An O atom (bonded to 2 In and 1 Ga; 3.71 Å from the defect) at an O vacancy holding one H (charge -1; as H on metal; the missing O was bonded to 2 In and 1 Ga; nearest metals Ga at 2.0 Å, In at 2.6 Å, In at 2.9 Å, Ga at 2.9 Å and Zn at 3.3 Å) in InGaZnO4 (amorphous, low density, 5.53 g/cm³) was studied in LAK on r²SCAN geometries (remark: such values missed their lab check; a learned potential made the glass; metals trap two of the electrons, and in HSE06 such forms are almost never as stable as charge +1), where its ¹⁷O quadrupolar coupling constant C_Q equals 3.49 MHz.
Within r²SCAN, an O atom (bonded to 1 In and 2 Ga; 2.75 Å from the defect) at an O vacancy holding two H (charge 0; as two H on metals; the missing O was bonded to 1 In, 2 Ga and 1 Zn; nearest metals Ga at 1.8 Å, Ga at 2.1 Å, In at 2.1 Å, Zn at 2.6 Å and Zn at 3.6 Å) in amorphous indium gallium zinc oxide with an atomic ratio of In:Ga:Zn = 1:2:1 (remark: such values missed their lab check; a learned potential made the glass) is found to have a ¹⁷O quadrupolar coupling constant C_Q of 6.22 MHz and an EFG tensor asymmetry of 0.22.
An O atom (bonded to 2 In and 2 Zn; 2.94 Å from the defect) at interstitial H (charge -1; as a hydroxyl; nearest metals Zn at 2.4 Å, Zn at 2.4 Å, Zn at 2.5 Å, In at 2.7 Å and In at 3.0 Å) in amorphous In-Zn oxide (In:Zn = 1:1) was studied in LAK on r²SCAN geometries (remark: such values missed their lab check; a learned potential made the glass; it may ionize in a larger cell; metals trap two of the electrons, and in HSE06 such forms are almost never as stable as charge +1), where its ¹⁷O quadrupolar coupling constant C_Q equals 3.29 MHz.
An O atom (bonded to 2 In and 1 Ga; 2.68 Å from the defect) at an O vacancy holding one H (charge -1; as H on metal; the missing O was bonded to 2 In and 1 Ga; nearest metals Ga at 1.7 Å, In at 2.3 Å, In at 2.4 Å, Ga at 3.1 Å and In at 3.2 Å) in amorphous indium-gallium oxide (1:1 In:Ga) was studied in r²SCAN (remark: such values missed their lab check; a learned potential made the glass; metals trap two of the electrons, and in HSE06 such forms are almost never as stable as charge +1), where its ¹⁷O quadrupolar coupling constant C_Q equals 5.00 MHz and its EFG tensor asymmetry equals 0.55.
Within r²SCAN, an O atom (bonded to 2 In, 1 Ga and 1 Zn; 3.82 Å from the defect) at an O vacancy holding one H (charge -1; as H on metal; the missing O was bonded to 3 In; nearest metals In at 2.1 Å, In at 2.1 Å, In at 2.2 Å, Ga at 3.3 Å and In at 3.3 Å) in amorphous indium gallium zinc oxide with an atomic ratio of In:Ga:Zn = 2:1:2 (remark: such values missed their lab check; a learned potential made the glass; metals trap two of the electrons, and in HSE06 such forms are almost never as stable as charge +1) is found to have a ¹⁷O quadrupolar coupling constant C_Q of -2.56 MHz and an EFG tensor asymmetry of 0.89.
Within HSE06 on r²SCAN geometries, an O atom (bonded to 4 In; 3.24 Å from the defect) at interstitial H (charge -1; as a hydroxyl; nearest metals In at 2.5 Å, In at 2.7 Å, Zn at 2.8 Å, Zn at 2.8 Å and In at 2.9 Å) in amorphous In-Ga-Zn oxide (In:Ga:Zn = 2:1:1) (remark: such values missed their lab check; a learned potential made the glass; the structure isn't a minimum in HSE06; metals trap two of the electrons, and in HSE06 such forms are almost never as stable as charge +1; includes a lasting rearrangement of the glass) is found to have a ¹⁷O quadrupolar coupling constant C_Q of -1.18 MHz.
Within r²SCAN with semicore states, an O atom (bonded to 3 In and 1 Zn at 2.07 to 2.18 Å) in amorphous indium-zinc oxide (1:3 In:Zn) (defect-free, melt-quenched sample 4) (remark: such values missed their lab check; a learned potential made the glass) is found to have a ¹⁷O quadrupolar coupling constant C_Q of 3.18 MHz.
An O atom (bonded to 1 Ga and 2 Zn; 3.12 Å from the defect) at interstitial H (charge -1; as a hydroxyl; nearest metals Zn at 2.5 Å, Zn at 2.6 Å, Zn at 2.7 Å, Zn at 3.0 Å and Zn at 3.0 Å) in amorphous gallium-zinc oxide (1:5 Ga:Zn) was studied in LAK on r²SCAN geometries (remark: such values missed their lab check; a learned potential made the glass; it may ionize in a larger cell; metals trap two of the electrons, and in HSE06 such forms are almost never as stable as charge +1), where its ¹⁷O quadrupolar coupling constant C_Q equals 3.65 MHz.
Within r²SCAN, an O atom (bonded to 1 Ga and 2 Zn; to 1 In, 1 Ga and 2 Zn without the defect; 3.22 Å from the defect) at an O vacancy (charge 0; the missing O was bonded to 3 In and 1 Zn; nearest metals In at 1.8 Å, Zn at 1.8 Å, In at 2.2 Å, In at 2.9 Å and Zn at 3.7 Å) in amorphous In-Ga-Zn oxide (In:Ga:Zn = 1:1:2) (remark: such values missed their lab check; a learned potential made the glass) is found to have a ¹⁷O quadrupolar coupling constant C_Q of 3.28 MHz and an EFG tensor asymmetry of 0.67.
An O atom (bonded to 5 Zn; 2.96 Å from the defect) at interstitial H (charge +1; as a hydroxyl; nearest metals Zn at 2.4 Å, Zn at 2.5 Å, Zn at 2.5 Å, Zn at 2.6 Å and Zn at 2.7 Å) in amorphous In-Zn oxide (In:Zn = 1:5) was studied in HSE06 on r²SCAN geometries (remark: such values missed their lab check; a learned potential made the glass; includes a lasting rearrangement of the glass), where its ¹⁷O quadrupolar coupling constant C_Q equals -1.84 MHz.
An O atom (bonded to 3 Ga; 2.20 Å from the defect) at interstitial H (charge +1; as a hydroxyl; nearest metals Ga at 2.5 Å, Ga at 2.6 Å, Ga at 2.6 Å, Ga at 3.2 Å and Ga at 3.3 Å) in a-Ga2O3 was studied in HSE06 on r²SCAN geometries (remark: such values missed their lab check; a learned potential made the glass), where its ¹⁷O quadrupolar coupling constant C_Q equals 4.90 MHz.
Within r²SCAN with semicore states, an O atom (bonded to 1 In, 1 Ga and 1 Zn at 1.84 to 2.09 Å) in amorphous indium gallium zinc oxide with an atomic ratio of In:Ga:Zn = 3:1:2 (defect-free, melt-quenched sample 1) (remark: such values missed their lab check; a learned potential made the glass) is found to have a ¹⁷O quadrupolar coupling constant C_Q of 5.55 MHz.
An O atom (bonded to 3 In and 1 Ga; 2.63 Å from the defect) at an O vacancy holding one H (charge -1; as H on metal; the missing O was bonded to 2 In and 2 Ga; nearest metals In at 2.0 Å, In at 2.3 Å, Ga at 2.3 Å, Ga at 2.3 Å and In at 2.9 Å) in amorphous indium gallium zinc oxide with an atomic ratio of In:Ga:Zn = 3:2:1 was studied in LAK on r²SCAN geometries (remark: such values missed their lab check; a learned potential made the glass; it may ionize in a larger cell; metals trap two of the electrons, and in HSE06 such forms are almost never as stable as charge +1), where its ¹⁷O quadrupolar coupling constant C_Q equals 2.03 MHz.
Within HSE06 on r²SCAN geometries, an O atom (bonded to 2 In and 1 Ga; 3.92 Å from the defect) at interstitial H (charge +1; as a hydroxyl; nearest metals Zn at 2.4 Å, In at 2.5 Å, Zn at 2.5 Å, In at 2.6 Å and In at 2.6 Å) in amorphous indium gallium zinc oxide with an atomic ratio of In:Ga:Zn = 4:2:3 (remark: such values missed their lab check; a learned potential made the glass) is found to have a ¹⁷O quadrupolar coupling constant C_Q of 4.96 MHz.
Within LAK on r²SCAN geometries, an O atom (bonded to 2 In, 1 Ga and 1 Zn at 1.87 to 2.59 Å) in amorphous indium gallium zinc oxide with an atomic ratio of In:Ga:Zn = 2:2:1 (defect-free, melt-quenched sample 2) (remark: such values missed their lab check; a learned potential made the glass) is found to have a ¹⁷O quadrupolar coupling constant C_Q of -3.08 MHz.
Within LAK on r²SCAN geometries, an O atom (bonded to 2 In and 2 Ga at 1.86 to 2.39 Å) in amorphous indium-gallium oxide (2:1 In:Ga) (defect-free, melt-quenched sample 1) (remark: such values missed their lab check; a learned potential made the glass) is found to have a ¹⁷O quadrupolar coupling constant C_Q of 3.29 MHz.
Within r²SCAN with semicore states, an O atom (bonded to 2 In and 2 Zn at 1.97 to 2.22 Å) in amorphous In-Ga-Zn oxide (In:Ga:Zn = 2:1:3) (defect-free, quenched sample 1) (remark: such values missed their lab check; a learned potential made the glass) is found to have a ¹⁷O quadrupolar coupling constant C_Q of -2.45 MHz.
Within LAK on r²SCAN geometries, an O atom (bonded to 2 In and 2 Zn at 1.94 to 2.30 Å) in amorphous indium-zinc oxide (5:1 In:Zn) (defect-free, melt-quenched sample 1) (remark: such values missed their lab check; a learned potential made the glass) is found to have a ¹⁷O quadrupolar coupling constant C_Q of 1.76 MHz.